Computed values

## ordered YAgSe₁.₅S₀.₅ in Cm, monoclinic
PET-OMAD-S (machine-learned potential) results
average volume per atom: 24.2 Å³ per atom

## LaSnSbSe₆ in P312, trigonal
MACE-MPA-0 (machine-learned potential) results
average volume per atom: 29.4 Å³ per atom

## Hg2Zn3S2Te3 in Imm2, -1% uniaxial strain along [100]
Stillinger-Weber (force field) results
average volume per atom: 26.6 Å³ per atom

## Ag₂GeTe₂S in Cmc2₁, orthorhombic
DFT-LDA results
average volume per atom: 26.4 Å³ per atom